DFT (LDA) predicts that TiMoSiC3 (P3m1) has a DOS near EF (about ±0.4 eV) of 0.235 states/eV per atom.
DFT-HSE06 predicts that orthorhombic AlSn₅Co₆ (Cmmm) (+1.2% biaxial strain in the (010) plane) has a DOS near EF (about ±0.4 eV) of 0.195 states/eV per atom, a near-EF spin polarization of 15.41 % and a max. atomic spin moment ms of 1.195 μB.
DFT-HSE06 gives YHfZr6Cu4 (I4mm) a DOS near EF (about ±0.4 eV) of 0.465 states/eV per atom.
WC predicts that rhombohedral Ni₇W₆ (R3̄m) (+1.5% biaxial strain in the (0001) plane, other dimensions held) has a DOS near EF (about ±0.4 eV) of 1.125 states/eV per atom.
r²SCAN+rVV10 gives orthorhombic GaHgZnV (Pmmm) a DOS near EF (about ±0.4 eV) of 0.456 states/eV per atom.
TASK gives In2Sb4N3P3 (P3m1) (on the lattice of Ga2Sb4N3P3) a DOS near EF (about ±0.4 eV) of 0.332 states/eV per atom.
DFT-PBEsol gives MgScRhPt (P4/nmm) a DOS near EF (about ±0.4 eV) of 0.356 states/eV per atom.
DFT-HSE06 gives monoclinic Ge₁₀SiC (Cm) a DOS near EF (about ±0.4 eV) of 0.053 states/eV per atom.
vdW-DF-cx predicts that orthorhombic Al₆Mn (Cmcm) (+1.2% shear strain between [001] and [100]) has a DOS near EF (about ±0.4 eV) of 0.333 states/eV per atom.
DFT-PBEsol predicts that triclinic Nb₂TaSi₆ (P1) has a DOS near EF (about ±0.4 eV) of 0.321 states/eV per atom and an energy per atom referenced to the C222 atomic arrangement of 0.076 meV/atom.
TM gives CuAl2O4 (Fd-3m) (+1% uniaxial strain along [111]) a DOS near EF (about ±0.4 eV) of 0.427 states/eV per atom, a near-EF spin polarization of -86.32 % and a max. atomic spin moment ms of 0.659 μB.
DFT-PBEsol predicts that tetragonal Ga₃FeMn₂ (P4/mmm) has a DOS near EF (about ±0.4 eV) of 0.686 states/eV per atom, a near-EF spin polarization of -35.19 % and a max. atomic spin moment ms of 2.400 μB.
WC predicts that Ag12InSn2 (I4/m) has a DOS near EF (about ±0.4 eV) of 0.269 states/eV per atom.
r²SCAN-L gives cubic ZrB₁₂ (Fm3̄m) a DOS near EF (about ±0.4 eV) of 0.101 states/eV per atom.
DFT-HSE06 predicts that cubic VO (F4̄3m) (remark: not the ground state) has a DOS near EF (about ±0.4 eV) of 0.340 states/eV per atom, a near-EF spin polarization of -15.04 %, a max. atomic spin moment ms of 1.875 μB and an energy per atom referenced to the R3̄m structure of -411.0 meV/atom.
rev-vdW-DF2 gives monoclinic CoTaTe₂ (P2₁/c) a DOS near EF (about ±0.4 eV) of 0.753 states/eV per atom.
DFT-PBEsol gives cubic In₁₂Mn (Im3̄) a DOS near EF (about ±0.4 eV) of 0.516 states/eV per atom, a near-EF spin polarization of -18.38 % and a max. atomic spin moment ms of 3.532 μB.
DFT-PBEsol gives hexagonal Sn₂InAu₉ (P6̄m2) (+1.5% biaxial strain in the (0001) plane) a DOS near EF (about ±0.4 eV) of 0.326 states/eV per atom and a mean in-plane stress (negative in compression) of 0.384 GPa.
HISS predicts that NbTe2 (P-6m2) has a DOS near EF (about ±0.4 eV) of 0.647 states/eV per atom.
DFT (LDA) gives W2S2TeSe (Imm2) a DOS near EF (about ±0.4 eV) of 0.504 states/eV per atom.
HSE03 gives orthorhombic MoSrO₃ (Imma) (-0.8% biaxial strain in the (001) plane) (remark: doubtful) a DOS near EF (about ±0.4 eV) of 0.319 states/eV per atom, a strain energy Es of 1.639 meV/atom and a mean in-plane stress (negative in compression) of -2.664 GPa.
DFT-r2SCAN gives triclinic Ru₂NbTa₃ (P1) (remark: doubtful: the cells may differ in a second way, such as a distortion that only some of them made, so their differences needn't come from the stated change) a DOS near EF (about ±0.4 eV) of 0.697 states/eV per atom and an energy per atom referenced to the Amm2 atomic arrangement of -1.801 meV/atom.
DFT-r2SCAN gives Ti3Co2Si3 (Cmcm) a DOS near EF (about ±0.4 eV) of 0.736 states/eV per atom.
r²SCAN+rVV10 predicts that Hf4VS8Te2 (P3m1) has a DOS near EF (about ±0.4 eV) of 0.261 states/eV per atom, a near-EF spin polarization of 40.47 % and a max. atomic spin moment ms of 1.500 μB.
rev-vdW-DF2 gives Sn5Se6 (R-3m) (+2% biaxial strain in the (0001) plane, other dimensions held) a DOS near EF (about ±0.4 eV) of 0.493 states/eV per atom, a strain energy Es of 6.070 meV/atom and a mean in-plane stress (negative in compression) of 1.756 GPa.
DFT-r2SCAN gives trigonal In₉CuNi₅ (P31m) a DOS near EF (about ±0.4 eV) of 0.288 states/eV per atom.
HSE06+D3(BJ) predicts that trigonal ZrPt₃TeSe₇ (P3m1) (at 2 GPa) has a DOS near EF (about ±0.4 eV) of 0.187 states/eV per atom.
DFT-r2SCAN gives triclinic BiAg₃O₄ (P1) a DOS near EF (about ±0.4 eV) of 0.454 states/eV per atom.
DFT-r2SCAN predicts that tetragonal Ga₅Mn₂Sc (I4/mmm) (spins alternating (110) planes) has a DOS near EF (about ±0.4 eV) of 0.420 states/eV per atom and a max. atomic spin moment ms of 3.162 μB.
DFT-PBEsol gives Pb3VN3 (Cmcm) a DOS near EF (about ±0.4 eV) of 0.327 states/eV per atom.
DFT-PBEsol gives Ba3Nb2TiO9 (P-3m1) (at 5 GPa) a DOS near EF (about ±0.4 eV) of 0.220 states/eV per atom.
DFT-r2SCAN predicts that cubic Fe₁₃Ge₃ (Pm3̄m) (-1.5% uniaxial strain along [111]) has a DOS near EF (about ±0.4 eV) of 0.665 states/eV per atom, a near-EF spin polarization of -41.40 % and a max. atomic spin moment ms of 2.746 μB.